DFT results

MeNH2 adsorbed on Ru(0001), with a quarter layer of O in hcp hollows (2×2), 0.99 intact molecules per nm² | vdW-DF2 | minimum N-Ru distance between adsorbate N and surface Ru 2.31 Å
HNEtMe adsorbed on bare RuAl(110), 1.00 intact molecules per nm² | r2SCAN+rVV10 | minimum N-Ru distance between adsorbate N and surface Ru 2.27 Å | largest change in C–N bond distance upon adsorption 0.030 Å | largest change in C–H bond distance upon adsorption 0.021 Å
clean RuO2(110) with adsorbed NH3, 0.85 intact molecules per nm² | rev-vdW-DF2 | minimum N-Ru distance between adsorbate N and surface Ru 2.14 Å